[r²SCAN] Li2MgZr2N4 (R-3m), (0001) surface: surface energy γ = 0.52 J m⁻²
[r²SCAN] MgGeO₃ ilmenite, (101̄7) face: surface energy γ = 1.31 J m⁻²
[r²SCAN] YCuSb (P6̄m2, hexagonal), (101̄7) face: surface energy γ = 0.97 J m⁻²
[r²SCAN] SrAl₄O₇ (C2/c, monoclinic), (001) face: surface energy γ = 1.47 J m⁻²
[r²SCAN] IrOs2O6 (Pbcn), (100) surface: surface energy γ = 1.74 J m⁻²
[r²SCAN] KBa₄Sr₃Ir₄Ta₄O₂₄ (P4̄3m, cubic), (211) face: surface energy γ = 1.55 J m⁻²
[r²SCAN] InAlN2 (Pna21), (100) surface: surface energy γ = 1.85 J m⁻²
[PBEsol] AcSi₂ (P6/mmm, hexagonal), (213̄0) face: surface energy γ = 0.85 J m⁻²
[r²SCAN] V₃Re₄N₅ (P6̄m2, hexagonal), (0001) face: surface energy γ = 1.27 J m⁻²
[r²SCAN] Mg₁₇Hg₁₂ (I4̄3m, cubic), (110) face: surface energy γ = 0.62 J m⁻²
[r²SCAN] GaTaO4 (I41md), (110) surface: surface energy γ = 1.20 J m⁻²
[r²SCAN] Ag₂₃PbHgO₄(PO₄)₇ (P1, triclinic), (11̄1) face: surface energy γ = 0.49 J m⁻²
[r²SCAN] KV₄S₈ (R3m, rhombohedral), (101̄4) face: surface energy γ = 0.18 J m⁻²
[r²SCAN] YRh₃ (R3̄m, rhombohedral), (101̄1) face: surface energy γ = 1.96 J m⁻²
[r²SCAN] Cu₃Sb₂Te₃ (Pmmn, orthorhombic), (301) face (remark: perhaps lowered by a distortion): surface energy γ = 0.37 J m⁻²
[r²SCAN] Hf₅TiC₆ (P3̄m1, trigonal), (011̄4) face: surface energy γ = 1.82 J m⁻²
[r²SCAN] α-Pb₃V₂O₈, (001) face: surface energy γ = 0.19 J m⁻²
[r²SCAN] Ti₂CoAl₂Si (Cmcm, orthorhombic), (100) face: surface energy γ = 2.02 J m⁻²
[r²SCAN+rVV10] Na₅Mg₁₀In₄GaTe₂₀ (Pmn2₁, orthorhombic), (310) face: surface energy γ = 0.37 J m⁻²
[r²SCAN+rVV10] LiMgZn₁₂AlGeF₃₂ (P1, triclinic), (110) face: surface energy γ = 0.71 J m⁻²
[r²SCAN+rVV10] Rb₁₂K₁₂AgO₆Cl₁₁ (C2, monoclinic), (100) face: surface energy γ = 0.28 J m⁻²
[r²SCAN] Ni₂Ga₃Sb (R3m, rhombohedral), (0001) face, non-spin-polarized: surface energy γ = 0.77 J m⁻²
[r²SCAN] Ag₇Hg(AsO₄)(SO₄)Te₂ (P2₁, monoclinic), (010) face: surface energy γ = 0.38 J m⁻²
[r²SCAN+U] YFeSb₂O₆ (P3̄1c, trigonal), (0001) face: surface energy γ = 0.03 J m⁻²
[r²SCAN] Sc₂ZrTaReOs₃ (Pmm2, orthorhombic), (101) face: surface energy γ = 2.78 J m⁻²
[r²SCAN] PbMg₈Si₇F₄₈ (R3̄, rhombohedral), (0001) face: surface energy γ = 0.77 J m⁻²
[r²SCAN+rVV10] Ir₂SiS₃ (Pc, monoclinic), (001) face: surface energy γ = 1.56 J m⁻²
[r²SCAN] Ba₆La₂Al₃IrO₁₅ (Cmc2₁, orthorhombic), (010) face, alternative termination: surface energy γ = 0.83 J m⁻²
[r²SCAN] Mn₃Nb₇O₁₄ (Cmcm, orthorhombic), (001) face: surface energy γ = 1.04 J m⁻²
[r²SCAN+rVV10] PbSeO₄ (C2/c, monoclinic), (141̄) face: surface energy γ = 0.53 J m⁻²
[r²SCAN] Magnéli phase V₄O₇, (001) face: surface energy γ = 1.12 J m⁻²
[r²SCAN+rVV10] Na₅WSbSe₈ (Pnc2, orthorhombic), (111) face: surface energy γ = 0.27 J m⁻²